DFT results

Compound, Space group, Theory, Density of states at the Fermi level [per eV per atom]
intermetallic La2Pt2Au3, "C2/m, no. 12", DFT-r2SCAN, 0.38
AuSbTe, "P2_1/c, no. 14", r²SCAN+rVV10, 0.018
Ni8Ir2Ge (nickel iridium germanide), "C2/m, no. 12", DFT-r2SCAN, 1.09
Sr2InSnO6 (strontium indium tin oxide), "P2_1/c, no. 14", DFT-r2SCAN, 0.67
Ag4CuCl7 (silver copper chloride), "Cm, no. 8", r²SCAN+U+rVV10, 0.52
intermetallic La2Zn3Sn, "Fmmm, no. 69", DFT-r2SCAN, 0.55
Ag4CuF5, I4/m, DFT-r2SCAN, 0.17
intermetallic Ta4NbRu5, "P4/mmm, no. 123", DFT-r2SCAN, 0.75
intermetallic La2Y3Rh2, "C2/m, no. 12", DFT-r2SCAN, 0.90
AgSn2, I4/mmm, DFT-r2SCAN, 0.39
Tl5U2Br12 (thallium uranium bromide), "C2/m, no. 12", r²SCAN+U, 0.37
spinel Yb2MgSe4, -, r²SCAN+rVV10, 0.32
CeRu2Si2 (cerium ruthenium silicide), "I4/mmm, no. 139", DFT-r2SCAN, 0.64
intermetallic Cr2MnFe, "F-43m, no. 216", DFT-r2SCAN, 0.74
BaPt3As, Cmcm, DFT-r2SCAN, 0.49
Y2Ni2Ga7Ge (yttrium nickel gallium germanide), "I4mm, no. 107", DFT-r2SCAN, 0.31
La2Ir3AuGe4 (lanthanum iridium gold germanide), "P-4m2, no. 115", DFT-r2SCAN, 0.48
BaCoZnP (barium cobalt zinc phosphide), "P4/nmm, no. 129", r²SCAN+rVV10, 0.48
intermetallic Cu2Ag3Zn4, "C2/m, no. 12", DFT-r2SCAN, 0.23
ScZr3C2 (scandium zirconium carbide), "P-3m1, no. 164", DFT-r2SCAN, 0.51
K2SnBi2, C2/m, r²SCAN+rVV10, 0.048
Sc4InSnC2 (scandium indium tin carbide), "P-6m2, no. 187", DFT-r2SCAN, 0.19
La8As4P3S, R-3m, r²SCAN+rVV10, 0.18
Ta2V3B6 (tantalum vanadium boride), "Cmmm, no. 65", DFT-r2SCAN, 0.33